AgAuCs6O2 (P-6m2)
functional: PBEsol
calculated band gap: 1.48 eV

CsSe2V (C2/c), magnetic ordering: ferromagnetic
functional: PBEsol
density of states within about 0.4 eV of the Fermi level: 0.591 states/eV per atom
spin polarisation near the Fermi level: -11.50 %
largest spin moment on one atom: 0.406 μB

IrNi2Si4V2 (P3m1), under uniaxial strain of +1% in the [0001] direction
functional: PBEsol
mean transverse strain: -0.346 %

Rb2KNb3O9 (P3m1), at 3 GPa
functional: PBEsol
onset of strong absorption (10 per μm): 3.053 eV
reflectance at 589 nm: 20.63 %
refractive index at 589 nm: 2.664
extinction coefficient at 589 nm: 0.000
refractive index at 193 nm: 1.515
extinction coefficient at 193 nm: 0.266

Cr3Ru (Cmcm)
functional: PBEsol
remark: doubtful
density of states within about 0.2 eV of the Fermi level: 1.094 states/eV per atom
spin polarisation near the Fermi level: 6.91 %
largest spin moment on one atom: 0.823 μB

AgCu3 (P6_3/mmc)
functional: EAM (force field)
bulk modulus: 111 GPa

AlHg2LiSe4 (I-4)
functional: WC
mean electron mass: 0.13 electron masses

GdOCl (P4/nmm)
functional: GAM
largest spin moment on one atom: 6.741 μB

Mo7W5 (P2/m), (001) biaxial strain, ε = +1%
functional: PBEsol
reflectance at 589 nm: 59.18 %
extinction coefficient at 589 nm: 3.762
refractive index at 193 nm: 0.923
extinction coefficient at 193 nm: 3.318

CrO2Sr (P4/mmm)
functional: PBEsol
remark: not the ground state
energy of formation: -2.14 eV per atom

NiMn2TiO6 (R3)
functional: r2SCAN-L
remark: doubtful: it includes the strain energy of another functional's geometry
energy of formation: -2.14 eV per atom

Ga5N4P (I-4m2)
functional: SevenNet-0 (machine-learned potential)
volume: 13.4 Å³ per atom